With GGA-PBEsol, we obtain for rhombohedral CoTi (#166) an average DOS within approximately ±0.2 eV of the Fermi level of 1.021 states/eV per atom, a mean Fermi velocity ⟨v_F⟩ of 3.747 10⁵ m/s and a total energy with respect to the P-6m2 structure of -52.63 meV atom⁻¹. With GGA-PBEsol, we obtain for orthorhombic lithium manganese silicate (#42) (+0.5% (100) biaxial strain) a net magnetic moment μ of 0.00 μ_B/atom. Calculations on orthorhombic Nb2Cr2PbO9 (#36) with r²SCAN yield a largest atomic spin magnetic moment of 2.920 Bohr magnetons. With GGA-PBE, we obtain for orthorhombic tantalum pentoxide (#65) a theoretical energy band gap of 2.22 eV. As measured, Ta2O5 (phase not stated) has a band gap of 4.0 eV (n-type).